DFT results

According to r2SCAN+rVV10, a Si atom (in SiH; bonded to H, and to 2 Ru of the surface) of reacted SiH2 (split into SiH (on Ru) and H (on Ru)) on clean RuAl(110) (θ = 1.00 nm⁻²) (remark: other products may be lower) has a bond length Si-H of 1.50 Å, a bond length Si-Ru (to the surface) of 2.27 Å and a height above the adsorbate-free surface's top heavy atom of 1.8 Å.

According to r2SCAN+rVV10, a surface Si atom (bonded to H and 2 Si, and to C of the adsorbate; 0.1 Å above the adsorbate-free surface's top heavy atom) beside reacted EtCOOH (inserted into a surface Si-Si bond) on H–Si(100)(2×1) with one Si–H bond per dimer atom (θ = 0.85 nm⁻²) (remark: other products may be lower) has a bond length Si-H of 1.50 Å, a shortest bond length Si-Si of 2.34 Å, a longest bond length Si-Si of 2.36 Å and a bond length Si-C (to the adsorbate) of 1.95 Å.

At the r2SCAN+rVV10 level, a Si atom (in C6H15NSi; bonded to H and N, and to 3 Co of the surface) of reacted SiH3(NiPr2) (split into C6H15NSi (on Co) and 2 × H (on Co)) on bare (0001)-oriented cobalt surface (θ = 1.19 nm⁻²) (remark: other products may be lower) shows a bond length Si-H of 1.68 Å, a bond length Si-N of 1.69 Å, a shortest bond length Si-Co (to the surface) of 2.20 Å, a longest bond length Si-Co (to the surface) of 2.29 Å and a height above the adsorbate-free surface's top heavy atom of 1.8 Å.

According to r2SCAN+rVV10, a Si atom (bonded to 2 H and 2 I, and to O of the surface) of intact adsorbed SiH2I2 on OH-terminated amorphous InGaZnO4 (6.9 OH nm⁻²) (θ = 0.86 nm⁻²) (remark: one small patch, and a learned potential made the glass; the surface is metastable, as it has a lower form; at best metastable, as a reacted form is lower) has a bond length Si-H of 1.47 Å, a shortest bond length Si-I of 2.47 Å, a longest bond length Si-I of 2.69 Å, a bond length Si-O (to the surface) of 1.90 Å and a height above the adsorbate-free surface's top heavy atom of 0.9 Å.

According to r2SCAN+rVV10, a surface Si atom (bonded to H, Si and Ge, and to Cl of the adsorbate; level with the adsorbate-free surface's top heavy atom) beside reacted Cl2 (split into Cl (on Ge) and Cl (on Si)) on hydrogen-passivated Si0.5Ge0.5(100)-2×1 surface (one H on each dimer atom) (θ = 0.82 nm⁻²) (remark: one random arrangement of the alloy; other products may be lower) has a bond length Si-H of 1.48 Å, a bond length Si-Si of 2.34 Å, a bond length Si-Ge of 2.38 Å and a bond length Si-Cl (to the adsorbate) of 2.08 Å.

According to r2SCAN+rVV10, a Si atom (in C4H13N2Si; bonded to H and 2 N, and to O of the surface) of the adsorbed product of the step O-H* + SiH(NMe2)3 → O-SiH(NMe2)2* + HNMe2 on hydroxylated (0001) surface of α-Al2O3 with a bridging OH density of 15.3 nm⁻² (θ = 0.73 nm⁻²) (remark: the product may have lower forms) has a bond length Si-H of 1.47 Å, a shortest bond length Si-N of 1.74 Å, a longest bond length Si-N of 1.76 Å, a bond length Si-O (to the surface) of 1.63 Å and a height above the adsorbate-free surface's top heavy atom of 1.8 Å.

At the r2SCAN+rVV10 level, a Si atom (in SiH; bonded to H, and to 3 Ir of the surface; one of 2 alike) of reacted Si2H6 (split into H2Si2 (on Ir) and 4 × H (on Ir)) on bare (111)-oriented iridium surface (θ = 0.98 nm⁻²) (remark: other products may be lower) shows a bond length Si-H of 1.48 Å, a shortest bond length Si-Ir (to the surface) of 2.26 Å, a longest bond length Si-Ir (to the surface) of 2.34 Å and a height above the adsorbate-free surface's top heavy atom of 1.8 Å.

At the r2SCAN+rVV10 level, a surface Si atom (bonded to H and 3 O; 1.4 Å below the adsorbate-free surface's top heavy atom) beside reacted SiHMe3 (split into C3H9Si (on O) and H (on Si)) on dried amorphous SiO2, with strained, exposed Si and 1.4 free OH per nm² (coverage 0.69 per nm²) (remark: one small patch, and a learned potential made the glass; the surface is metastable, as it has a lower form; other products may be lower) shows a bond length Si-H of 1.47 Å, a shortest bond length Si-O of 1.62 Å and a longest bond length Si-O of 1.64 Å.

According to r2SCAN+rVV10, a Si atom (bonded to 2 H and 2 Cl, and to Al of the surface) of intact adsorbed SiH2Cl2 on bare Al(111) (coverage 0.91 per nm²) (remark: partly dissociated, with a bond stretched by over 18%; at best metastable, as a reacted form is lower) has a bond length Si-H of 1.49 Å, a bond length Si-Cl of 2.45 Å, a bond length Si-Al (to the surface) of 2.52 Å and a height above the adsorbate-free surface's top heavy atom of 2.5 Å.

According to r2SCAN+rVV10, a surface Si atom (bonded to H, 3 Ti and 2 Si; 0.1 Å above the adsorbate-free surface's top heavy atom) beside reacted HCl (split into Cl (on Ti) and H (on Si and Ti)) on bare C54-TiSi2(001) (coverage 0.64 per nm²) (remark: the thin slab distorts; the surface is metastable, as it has a lower form; includes a rearrangement of the slab; other products may be lower) has a bond length Si-H of 1.58 Å, a shortest bond length Si-Ti of 2.57 Å, a longest bond length Si-Ti of 2.79 Å, a shortest bond length Si-Si of 2.58 Å and a longest bond length Si-Si of 2.61 Å.